Simulation summary

Compound & Case & Theory & Remark & Result \\
\hline
(101) face of alpha-cristobalite SiO$_2$ with 2.4 O-bound trimethylsilyl groups and 2.4 OH groups per square nanometre & S atom (in O2S; bonded to 2 O, and to C of the surface) of reacted SO2 (turned into CH3O2S (with CH3 from the slab, on Si)), areal coverage of 0.61 per square nanometer & r2SCAN ΔSCF on r2SCAN+rVV10 geometries & not checked against measurements; one of several forms of this termination; other products may be lower & core-level S 2p3/2 binding-energy shift (relative to S bonded to 2 O in gaseous SO2) -3.31 eV; initial-state part of the S 2p3/2 shift (relative to S bonded to 2 O in gaseous SO2) -1.63 eV; final-state (screening) part of the S 2p3/2 shift (relative to S bonded to 2 O in gaseous SO2) -1.68 eV \\
Si0.5Ge0.5(100)-(2×1), with one H on each dimer atom & S atom (in F3S; bonded to 3 F, and to Ge of the surface) of reacted SF4 (split into F3S (on Ge) and F (on Si)), coverage 0.82 per nm² & r2SCAN ΔSCF on r2SCAN+rVV10 geometries & not checked against measurements; one random arrangement of the alloy; other products may be lower; less sure, as electrons probably drifted into a level that the hole pulls down & core-level S 2p3/2 binding-energy shift (relative to S bonded to 4 F in gaseous SF4) -6.36 eV; final-state (screening) part of the S 2p3/2 shift (relative to S bonded to 4 F in gaseous SF4) -3.25 eV \\
gaseous methanesulfonic acid (MeSO3H) & S atom (bonded to 3 O and C), free gas-phase molecule & CCSD(T) with a fixed core hole on r2SCAN+rVV10 geometries & - & core-level S 2p3/2 binding-energy shift (relative to S bonded to 2 H in gaseous H2S) 4.81 eV \\